According to detailed balance with unit sticking on RPBE//rev-vdW-DF2, CH3NHCCH adsorbed on the Al/Cu-terminated (101) surface of θ-CuAl2 (remark: the same calculation in rev-vdW-DF2 missed its lab check on binding energies) has a log10(k_des/s⁻¹) at 200 °C of -0.4, a log10(k_des/s⁻¹) at 300 °C of 2.9 and a log10(k_des/s⁻¹) at 400 °C of 5.2. At the detailed balance with unit sticking on RPBE//rev-vdW-DF2 level, HCN on Al-terminated ZrAl3(110) with the ZrAl₃-type (D0₂₃) structure (remark: the same calculation in rev-vdW-DF2 missed its lab check on binding energies) shows a log10(k_des/s⁻¹) at 200 °C of 5.5, a log10(k_des/s⁻¹) at 300 °C of 7.5 and a log10(k_des/s⁻¹) at 400 °C of 8.9.